Computed values

According to GAM, a neutral Ta-on-Nb antisite (6-fold site) in Ta2Nb3C4 (C2/m) (27-atom cell, from the pure elements) (remark: doubtful: it includes the strain energy of another functional's geometry) has a formation enthalpy of -0.09 eV.
According to WC, a (001)-oriented film of Au$_{6}$Ag$_{5}$In (film thickness ca. 12 Å, Miller indices {110} referred to the underlying tetragonal lattice) (remark: doubtful) has a N(E) within ~0.2 eV of E$_{F}$ of 0.312 states/eV per atom.
According to HSE06, a neutral missing copper atom (site 3 of 3) in Sr$_{2}$Cu$_{4}$Ga$_{3}$Sn (P-4m2, No. 115) (30 atoms per supercell) has a N(E) within ~0.4 eV of E$_{F}$ of 0.386 states/eV per atom.
According to r2SCAN+rVV10, neutral antisite indium on the cobalt sublattice in Co$_{4}$InSe$_{8}$ (F-43m, No. 216) (26 atoms per supercell) has a N(E) within ~0.4 eV of E$_{F}$ of 0.525 states/eV per atom.
According to SevenNet-l3i5 (machine-learned potential), the (11-20) face of La$_{2}$CuZnSi$_{2}$ (P-6m2, No. 187) (6.2 Å slab) has a surface energy per unit area of 1.17 J/m².
According to HSE06, the (100) face of Ta$_{4}$Rh$_{5}$ (I4/mmm, No. 139) (4.2 Å slab) has a N(E) within ~0.2 eV of E$_{F}$ of 0.332 states/eV per atom.
According to GW (G₀W₀@r2SCAN), a phosphorus-on-oxygen substitution (site 2 of 3) in CsLi$_{2}$H$_{3}$O$_{3}$ (P2$_{1}$/m, No. 11) (dopant: P, 8.33%) has a calculated occupied-unoccupied gap of 3.158 eV.
According to PBEsol, Cd substituting for Al (site 2 of 2) in Ti12NiAl3 (P4/mmm) (1 in 6) has a ΔE$_{sub}$ of 1.08 eV.
At the SCAN+rVV10 level, neutral antisite tellurium on the sulfur sublattice (site 3 of 3) in ordered PdTe$_{1.25}$S$_{0.75}$ (P3m1, No. 156) (36-site supercell, all Δμ = 0 relative to the elemental phases) (remark: doubtful: it includes the strain energy of another functional's geometry) shows a formation enthalpy of -0.59 eV.
According to r2SCAN+D3(BJ)-ATM+SOC, a neutral missing tellurium atom (site 2 of 2) in Cd$_{3}$S$_{2}$Te (Cm, No. 8) (36-site supercell, all Δμ = 0 relative to the elemental phases) (remark: doubtful: it includes the strain energy of another functional's geometry) has a formation enthalpy of 2.59 eV.
At the r2SCAN+D3(BJ)-ATM level, a calcium-on-lanthanum substitution in LaYPt$_{2}$ (Amm2, No. 38) (1-in-6 replacement) shows a N(E) within ~0.4 eV of E$_{F}$ of 0.623 states/eV per atom.
According to PBEsol, a (001)-oriented film of TiMoAl$_{4}$ (~12 Å thick ({001} of the parent tetragonal lattice), outermost Ti replaced by Cu) has a mean nearest-neighbor separation of 2.662 Å, a vertical height h between the lowest and highest atoms of 10.32 Å and a nearest-neighbour separation between a substitutional atom and the host film of 2.582 Å.
At the HSE06 level, Cl substituting for O (3-fold site) in Y2ScAlO6 (C2/m) (1 in 36) shows a cell parameter a of 9.404 Å, a lattice constant b of 5.382 Å, a c of 5.428 Å, an average distance from the dopant site to its 3 nearest neighbors of 2.468 Å and a relative change in volume per atom of 2.285 %.
At the HSE06 level, the (110) face of Fe$_{2}$PtPd (P4/mmm, No. 123) (7.6 Å slab) (remark: doubtful: the run may have ended in a false, metastable or unconverged electronic or spin state) shows a magnetization M of 1.86 Bohr magnetons per atom.
At the r2SCAN level, a neutral missing cadmium atom in CdO (Fm-3m, No. 225) (32 atoms per supercell) shows an average outward displacement of the defect's nearest neighbors of 0.166 Å and a largest host-atom relaxation distance of 0.166 Å.
According to HSE06, Fe$_{2}$TlS$_{2}$ (I4/mmm, No. 139) has a calculated bandgap energy of 0.00 eV.
According to PBEsol, a neutral Pd vacancy in CaPdAlSi2 (I-4m2) (45-atom cell, from the pure elements) has a formation enthalpy of 2.49 eV.
According to PBEsol, a lead-on-silicon substitution in SrAuSi (P-6m2, No. 187) (1-in-8 replacement) has a N(E) within ~0.4 eV of E$_{F}$ of 0.549 states/eV per atom.
According to LDA, MgYCo$_{3}$Cu (R3m, No. 160) (remark: doubtful: it includes the strain energy of another functional's geometry) has a formation energy per atom of -0.13 eV/atom.
At the MVS level, a neutral lithium interstitial defect in Rb$_{2}$PtAs$_{2}$ (C2/c, No. 15) (30 atoms per supercell) shows a total magnetic moment per cell of 1 μ_B and a maximum site-projected spin moment of 0.266 μ_B.
According to r2SCAN, Ba$_{2}$AuAg$_{3}$Sn$_{4}$ (P-4m2, No. 115) has a N(E) within ~0.4 eV of E$_{F}$ of 0.463 states/eV per atom.
According to PBEsol, TaNb$_{2}$Mo$_{3}$ (Amm2, No. 38) has a N(E) within ~0.2 eV of E$_{F}$ of 0.632 states/eV per atom, a Voigt–Reuss–Hill shear modulus of 88.35 GPa, a Young's modulus E in the Hill approximation of 235.6 GPa, a polycrystalline Poisson's ratio ν (Hill average) of 0.333, a polycrystalline longitudinal sound velocity of 5.640 km/s and a v$_{t}$ (polycrystal) of 2.821 km/s.
At the r2SCAN level, Ru$_{3}$NiAl$_{4}$ (I4/mmm, No. 139) (remark: doubtful) shows a N(E) within ~0.4 eV of E$_{F}$ of 0.420 states/eV per atom.
According to HSE06, the (10-10) surface of Sc8Te (P-62m) (21.7 Å film) has a calculated bandgap energy of 0.00 eV.
At the PBEsol level, Mn$_{2}$PtNi$_{9}$ (P-3m1, No. 164) shows a N(E) within ~0.4 eV of E$_{F}$ of 1.309 states/eV per atom, a spin polarisation near the Fermi level of -14.08 %, a Voigt–Reuss–Hill shear modulus of 99.35 GPa, a Young's modulus E in the Hill approximation of 257.2 GPa, an elastic stiffness constant C$_{11}$ of 376.1 GPa and an elastic stiffness constant C$_{12}$ of 142.9 GPa.
According to HISS, the (100) face of CoPt$_{4}$Ni$_{4}$ (I4/mmm, No. 139) (15.8 Å slab) (remark: doubtful) has a WF of 4.57 eV.
At the PBEsol level, Cd4ZnSe2Te3 (Imm2) shows a m$_{h}$* (harmonic average over directions) of 0.156 m0, a Voigt–Reuss–Hill shear modulus of 16.10 GPa, a Young's modulus E in the Hill approximation of 43.36 GPa, a polycrystalline Poisson's ratio ν (Hill average) of 0.346 and a polycrystalline longitudinal sound velocity of 3.446 km/s.
At the PBEsol level, the (110) face of V$_{5}$Cr$_{3}$ (P4/mmm, No. 123) (6.1 Å slab) shows a WF of 4.86 eV.
According to TM, IrAsTe (P2$_{1}$/c, No. 14) (remark: doubtful: the gap is so narrow that the bands may be inverted) has a m$_{h}$* (harmonic average over directions) of 0.295 m0.
At the PET-OMat-S (machine-learned potential) level, Sc3Ru2Cu (P4/mmm) (remark: without LO-TO splitting) shows a maximum zone-center phonon frequency (no LO-TO splitting) of 278 cm^-1.
At the HSE06 level, NbTi$_{5}$Si$_{6}$ (Immm, No. 71) shows a N(E) within ~0.4 eV of E$_{F}$ of 0.415 states/eV per atom.
According to r2SCAN+D3(BJ), VPt$_{4}$S$_{3}$Se$_{7}$ (Cm, No. 8) has an average spacing between neighboring layers of 5.227 Å.